Simulation summary

Within HSE06 ΔSCF, a Ge atom (bonded to 3 Si at 2.40 to 2.55 Å; 2.1 Å from the defect's centre; 7.7 Å into the Si0.5Ge0.5 from the other interface) at a Si vacancy (charge 0; 7.7 Å into the Si0.5Ge0.5 from the interface) in a stack of coherent epitaxial Si0.5Ge0.5 film on Si(001) (remark: atoms' shifts narrowly missed their lab check; one small model of the interface) is found to have a Ge 2p BE shift (reference: mean line position inside defect-free Si0.5Ge0.5) of -0.09 eV.